Compound & Symmetry & Method & Result \\
\hline
orthorhombic ScCuCaTe$_{3}$ & Pnma & r²SCAN+rVV10 & Te 5p orbital occupancy per atom 4.9; band center ε_5p − E$_{VBM}$ of occupied Te states -2.94 eV \\
LiSrSnN & I4mm & r²SCAN & DOS at the Fermi level 0.21 per eV per atom \\
monoclinic FeHf$_{2}$Sb & P2$_{1}$/m & r²SCAN & Hf 5d orbital occupancy per atom 3.1; occupied Hf 5d band center relative to the Fermi level -2.07 eV; Fe 3d orbital occupancy per atom 6.8; occupied Fe 3d band center relative to the Fermi level -2.09 eV; Sb 5s orbital occupancy per atom 1.5; occupied Sb 5s band center relative to the Fermi level -10.48 eV \\
Li6NiO4 & Pmmn & r²SCAN+U & ΔE to next VB (same spin) 0.00 eV \\